hexagonal ScPtGa (P-6m2, no. 187) by PET-MAD-S 1.6 (machine-learned potential) (remark: without LO-TO splitting) => top zone-centre optical mode 227 cm^-1
CaCu2Si (P63/mmc) by GGA-PBEsol (remark: without LO-TO splitting) => top zone-centre optical mode 347 cm^-1
tetragonal ordered Sr₀.₅Ca₀.₅F₂ (I4₁/amd, no. 141) by GGA-PBEsol (remark: without LO-TO splitting) => top zone-centre optical mode 370 cm^-1
tetragonal V₃Al (P4/mmm, no. 123), (100) plane strained biaxially by -2.4% by MACE-MPA-0 (machine-learned potential) (remark: without LO-TO splitting) => top zone-centre optical mode 305 cm^-1
trigonal niobium subcarbide (Nb₂C) (P-3m1, no. 164), (10-10) plane strained biaxially by +2.4% by r2SCAN meta-GGA (remark: without LO-TO splitting) => top zone-centre optical mode 631 cm^-1
NaSc2BiO6 (R3), at 16 GPa by GGA-PBEsol (remark: without LO-TO splitting) => top zone-centre optical mode 711 cm^-1
tetragonal RuRhPt₄Al₆ (I4/mmm, no. 139) by r2SCAN meta-GGA (remark: without LO-TO splitting) => top zone-centre optical mode 374 cm^-1
Pb2CdSnSe4 (R3m), +0.8% uniaxial strain along [0001] by MACE-MPA-0 (machine-learned potential) (remark: without LO-TO splitting) => top zone-centre optical mode 165 cm^-1
tetragonal WRh₂Al (P4/mmm, no. 123) by GGA-PBEsol (remark: without LO-TO splitting) => top zone-centre optical mode 346 cm^-1
tetragonal HfTiMoAg (P4mm, no. 99) by r2SCAN meta-GGA (remark: without LO-TO splitting) => top zone-centre optical mode 272 cm^-1
tetragonal Ga₆P₂As₃Sb (P-4m2, no. 115), (001) biaxial strain, ε_∥ = +3%, ε_⊥ = 0 by HSE06 hybrid DFT (remark: without LO-TO splitting) => top zone-centre optical mode 340 cm^-1
Al2Se3 (Imm2) by GGA-PBEsol (remark: without LO-TO splitting) => top zone-centre optical mode 409 cm^-1